First-principles data

## cubic Pb3S2F2 in I213, no. 199
HSE06 hybrid DFT results
computed minimum direct energy gap: 2.75 eV